According to r²SCAN+SOC, the In1 Pd2 Y2 (100) surface in P4/mbm (3.8 Å slab) has an E_vac − E_F of 3.2 eV.